Computed values

We ran r2SCAN+rVV10 on ThSiSe [I4/mmm] and found that its calculated density is 8.01 g cm⁻³, its E_coh is 6.02 eV/atom and its Fermi-level density of states is 0.14 per eV per atom. In experiments on ThSiSe (tetragonal, P4/nmm), the density is 7.99 g/cm³ (X-ray density).
We ran r2SCAN meta-GGA on PdY [Pm3̄m] and found that its calculated density is 7.58 g cm⁻³, its energy above the convex hull of competing phases is 34 meV per atom, its E_coh is 5.00 eV/atom and its Fermi-level density of states is 0.56 per eV per atom.
When Li₆AsN [R3̄m] is calculated with DFT (PBEsol), the calculated density is 1.81 g cm⁻³ and the Fermi-level density of states is 0.02 per eV per atom.
When RhRu₂TcB₆ [P3m1] is calculated with r2SCAN meta-GGA, the calculated density is 8.21 g cm⁻³, the energy above the convex hull of competing phases is 74 meV per atom, the E_coh is 6.48 eV/atom and the Fermi-level density of states is 0.21 per eV per atom.
We ran r2SCAN meta-GGA on CaYNiH5 [Ama2] and found that its calculated density is 3.94 g cm⁻³, its energy above the convex hull of competing phases is -3 meV per atom and its E_coh is 3.44 eV/atom.
When Ga₃Ru₂CoGe₂ [P1̄] is calculated with DFT (PBE), the calculated density is 8.57 g cm⁻³, the energy above the convex hull of competing phases is 32 meV per atom, the E_coh is 4.53 eV/atom and the Fermi-level density of states is 0.08 per eV per atom.
When Ti₂HgSi₂N₅ [R3̄m] is calculated with r2SCAN+rVV10, the calculated density is 6.06 g cm⁻³, the E_coh is 5.79 eV/atom and the Fermi-level density of states is 0.16 per eV per atom.
We ran r2SCAN+rVV10 on RuY₂I₂ [P3̄m1] and found that its calculated density is 5.79 g cm⁻³, its energy above the convex hull of competing phases is 192 meV per atom, its E_coh is 4.55 eV/atom and its Fermi-level density of states is 0.21 per eV per atom.
We ran r2SCAN meta-GGA on La5ThAl2 [Amm2] and found that its calculated density is 6.67 g cm⁻³, its energy above the convex hull of competing phases is 39 meV per atom, its E_coh is 4.31 eV/atom and its Fermi-level density of states is 1.20 per eV per atom.
When cubic lutetium pyrogermanate is calculated with r2SCAN meta-GGA, the calculated density is 8.53 g cm⁻³, the energy above the convex hull of competing phases is -41 meV per atom and the E_coh is 6.14 eV/atom.
When Ti₂BiRbO₆ [P4/mmm] is calculated with r2SCAN+rVV10, the calculated density is 5.29 g cm⁻³ and the E_coh is 5.67 eV/atom.
When YSbSe [P4/nmm] is calculated with r2SCAN+rVV10, the calculated density is 6.38 g cm⁻³, the energy above the convex hull of competing phases is -25 meV per atom, the E_coh is 4.84 eV/atom and the Fermi-level density of states is 0.07 per eV per atom.